{"formula": "(0001) surface of ruthenium with all fcc hollow sites occupied by hydrogen atoms", "case": "reaction BuSH → SBu* + H* (by S-H scission; BuSH = butanethiol), surface cell area 1.01 nm², p = 10 Pa", "xc": "transition-state theory on r2SCAN+rVV10", "remark": "this method missed its lab check on sticking probabilities; assumes that the H is carried off", "lg(r_net / s⁻¹) per site, competing pathways excluded, T = 150 °C": -4.2, "lg(r_net / s⁻¹) per site, competing pathways excluded, T = 250 °C": -3.5, "lg(r_net / s⁻¹) per site, competing pathways excluded, T = 350 °C": -3.1, "lg(r_net / s⁻¹) per site, competing pathways excluded, T = 450 °C": -2.7}
{"formula": "Mo(OH)Cl4_ads on molybdenum (321)", "xc": "r2SCAN+rVV10//rev-vdW-DF2", "remark": "the same calculation in rev-vdW-DF2 missed its lab check; some starts fell apart, so it may be short-lived", "formation energy w.r.t. Mo(s) + HCl(g) + H2O(g) + H2(g) [eV]": -8.09}
{"formula": "bare C54-phase TiSi2(001)", "case": "surface Ti atom (bonded to 8 Si, and to F of the adsorbate; 0.1 Å above the adsorbate-free surface's top heavy atom) beside adsorbed atomic F, adsorption density 0.64 nm⁻²", "xc": "r2SCAN+rVV10", "remark": "the thin slab distorts; the surface is metastable, as it has a lower form", "shortest Ti–Si bond length [Å]": 2.65, "largest bonded Ti–Si distance [Å]": 2.97, "bond length between surface Ti and adsorbate F [Å]": 1.80}
{"formula": "the reaction SiBr2I* → SiBr2* + I* on Si-terminated TiSi(210) (axes b < c < a)", "xc": "rev-vdW-DF2", "remark": "not checked against measurements", "reaction energy for separately adsorbed reactants and products [eV]": -0.19}